beta-gallia, H interstitial complexed with a Li-on-Ga substitution, charge 0, spin 1/2, on the Ga site with 4 O at a mean 1.84 Å, about C1 symmetry, nucleus: Ga with 4 O at 1.82 to 1.89 Å, 1.89 Å from the atom with the most spin
functional: DD-PBE0 on HSE06 geometries
remark: the isotropic part lacks core polarization
A_iso(⁶⁹Ga): -78.6 MHz
axial hyperfine coupling constant b of ⁶⁹Ga (with A∥ = a + 2b): 1.35 MHz